Task: estimate the TASK on r2SCAN geometries result for bulk GaAs (F-43m) in which Y substitutes for 6.25% of the Ga (N_Y = 1.4×10²¹ cm⁻³) (periodic array of neutral dopants, at the undoped r2SCAN lattice, no spin-orbit coupling) (remark: not checked against measurements).
Answer: mean energy of the lowest Y d manifold in the conduction band above the VB edge 2.93 eV, bottom of the lowest Y d level in the conduction band, above the valence band edge 2.27 eV, lowest CB-resonant Y d band top above the valence-band top 3.29 eV, filling of the lowest Y d level in the conduction band 0.0 % and share on Y of the lowest Y d level in the conduction band 33 %